Simulation summary

Compound  Space group  measured  Theory  Result
MgTi2B2O2  R-3m, no. 166  -  r2SCAN  crystallographic density Dx 4.53 g/cm3; E_hull (compound itself excluded from the hull) 46 meV/atom; cohesive energy 6.25 eV atom⁻¹; electronic density of states at the Fermi level N(EF) 0.23 per eV per atom
NaMo6Se2S6  R-3, no. 148  -  r2SCAN  crystallographic density Dx 5.40 g/cm3; E_hull (compound itself excluded from the hull) 37 meV/atom; cohesive energy 4.66 eV atom⁻¹; electronic density of states at the Fermi level N(EF) 0.54 per eV per atom
Sc2GeB2  Cmmm  -  r2SCAN  crystallographic density Dx 4.65 g/cm3; E_hull (compound itself excluded from the hull) 197 meV/atom; cohesive energy 5.57 eV atom⁻¹; electronic density of states at the Fermi level N(EF) 0.44 per eV per atom
ScZrPS  P4/mmm  -  r2SCAN  crystallographic density Dx 4.55 g/cm3; cohesive energy 5.79 eV atom⁻¹; electronic density of states at the Fermi level N(EF) 0.477 per eV per atom
zirconium sulphate  P-3m1, no. 164  Zr(SO4)2 (α, Pnma): density 3.68 g/cm³ (single crystal, X-ray density, X-ray diffraction)  r2SCAN  crystallographic density Dx 3.19 g/cm3; cohesive energy 5.16 eV atom⁻¹
Y4ScSi3  P-31m, no. 162  -  r2SCAN  crystallographic density Dx 4.26 g/cm3; E_hull (compound itself excluded from the hull) 0 meV/atom; cohesive energy 5.10 eV atom⁻¹; electronic density of states at the Fermi level N(EF) 0.56 per eV per atom
cubic CuTi2S4  -  -  r2SCAN  crystallographic density Dx 3.83 g/cm3; E_hull (compound itself excluded from the hull) -35 meV/atom; cohesive energy 4.93 eV atom⁻¹; electronic density of states at the Fermi level N(EF) 0.48 per eV per atom
Zn3SbBr3  R3m, no. 160  -  r2SCAN+rVV10  crystallographic density Dx 4.71 g/cm3; E_hull (compound itself excluded from the hull) 124 meV/atom; cohesive energy 2.30 eV atom⁻¹
TbScTa2O8  C2, no. 5  -  PBEsol  crystallographic density Dx 8.32 g/cm3
PdGeSe  Pca2_1, no. 29  -  r2SCAN+rVV10  crystallographic density Dx 7.72 g/cm3; E_hull (compound itself excluded from the hull) -32 meV/atom; cohesive energy 4.19 eV atom⁻¹; electronic density of states at the Fermi level N(EF) 0.02 per eV per atom
BaIrIn4  Pmma  -  r2SCAN  crystallographic density Dx 8.51 g/cm3; E_hull (compound itself excluded from the hull) 2 meV/atom; cohesive energy 3.61 eV atom⁻¹; electronic density of states at the Fermi level N(EF) 0.29 per eV per atom
Cs2Te5  Cmcm, no. 63  -  r2SCAN+rVV10  crystallographic density Dx 5.14 g/cm3; E_hull (compound itself excluded from the hull) -16 meV/atom; cohesive energy 2.70 eV atom⁻¹
Ca2HgN  P6_3/mmc, no. 194  -  r2SCAN+rVV10  crystallographic density Dx 5.76 g/cm3; E_hull (compound itself excluded from the hull) 29 meV/atom; cohesive energy 3.32 eV atom⁻¹; electronic density of states at the Fermi level N(EF) 0.36 per eV per atom
LISe  R-3m, no. 166  LiInSe2 (orthorhombic, Pna21): density 4.47 g/cm³  r2SCAN+rVV10  crystallographic density Dx 5.45 g/cm3; E_hull (compound itself excluded from the hull) 36 meV/atom; cohesive energy 3.41 eV atom⁻¹
tantalum dioxide bromide  Cmcm, no. 63  -  r2SCAN+rVV10  crystallographic density Dx 7.11 g/cm3; cohesive energy 6.41 eV atom⁻¹
SrY3Te4  Pm-3m, no. 221  -  r2SCAN  crystallographic density Dx 5.82 g/cm3; E_hull (compound itself excluded from the hull) 83 meV/atom; electronic density of states at the Fermi level N(EF) 0.49 per eV per atom
AgGeTaO5  C2/c, no. 15  -  r2SCAN  crystallographic density Dx 6.97 g/cm3; cohesive energy 5.68 eV atom⁻¹
lead difluoride  Pmn2_1, no. 31  PbF2 (phase not stated): density 8.24 g/cm³ (293 K, one of two values), cohesive energy 3.51 eV per atom (heats of formation)  r2SCAN  crystallographic density Dx 8.53 g/cm3; cohesive energy 4.06 eV atom⁻¹
LiHg2GaS4  I-42m, no. 121  -  r2SCAN  crystallographic density Dx 5.49 g/cm3; E_hull (compound itself excluded from the hull) 20 meV/atom; cohesive energy 2.84 eV atom⁻¹
Ag2GaSe2I  Cc, no. 9  -  r2SCAN+rVV10  crystallographic density Dx 5.70 g/cm3; cohesive energy 3.08 eV atom⁻¹
Sc2NH  R-3m, no. 166  -  r2SCAN  crystallographic density Dx 3.73 g/cm3; E_hull (compound itself excluded from the hull) 117 meV/atom; cohesive energy 5.06 eV atom⁻¹; electronic density of states at the Fermi level N(EF) 0.50 per eV per atom
LuFeNiH6  F-43m, no. 216  -  r2SCAN  crystallographic density Dx 7.44 g/cm3; cohesive energy 3.30 eV atom⁻¹
ZrCuSi  P4/nmm, no. 129  -  r2SCAN  crystallographic density Dx 6.50 g/cm3; E_hull (compound itself excluded from the hull) -33 meV/atom; cohesive energy 5.46 eV atom⁻¹; electronic density of states at the Fermi level N(EF) 0.36 per eV per atom
La3Cd5In  P-62m, no. 189  -  PBEsol  crystallographic density Dx 7.86 g/cm3; electronic density of states at the Fermi level N(EF) 0.72 per eV per atom